Simulation summary

Compound	Space group	Theory	Remark	Directional harmonic mean hole mass ⟨1/m_h*⟩⁻¹ [m0]
Ag3AuTeSe	R3	HLE16	-	1.269
Na2AgCuTe2	P-6m2	mBEEF	-	0.140
Cu2CdHfSe2Te2	Fmm2	DFT-PBEsol	doubtful	0.525
AlB3P3As	Pm	DFT-r2SCAN	-	0.355
InGa4N5	Imm2	DFT-PBEsol	doubtful	0.328
B2Cl3I3	Pm	r2SCAN+D3(BJ)	doubtful	2.555
LuAgSSe	R-3m	DFT-PBEsol	-	0.928
YSi2NbO8	I-4m2	DFT-r2SCAN	-	2.495
Pb3ZnSe2Te2	R-3m	DFT-r2SCAN	doubtful: the gap is so narrow that the bands may be inverted	0.190
C3Ge2Si	Imm2	DFT-PBEsol	doubtful: the gap is so narrow that the bands may be inverted	0.308
HgPbCl6	R-3	AM05	doubtful	2.031
MgCd3Zn3S7	R3m	DFT-r2SCAN	-	0.510